Simulation summary

Task: estimate the CCSD(T)//ωB97X-D3(BJ) result for the gas-phase reaction PtCl2(CO)2 + CH3OH → Pt(CH3O)Cl(CO)2 + HCl (remark: the same calculation in ωB97M-V missed its lab check on activation energies; one step's saddle wasn't found in DFT; its basis overbinds saddles with such heavy atoms, so the barrier is probably too low).
Answer: ΔHTS (298 K, singlet, step 1 of 2, vs. separated reactants) 99.1 kJ/mol

Q: What does ωB97M-V//ωB97X-D3(BJ) give for the gas-phase addition reaction of MoO2Cl2 with HCHO giving Mo(HCOO)(OH)Cl2 (remark: not checked against measurements)?
A: The ΔHTS (298 K, singlet, step 1 of 2, vs. separated reactants) is 70.2 kJ/mol.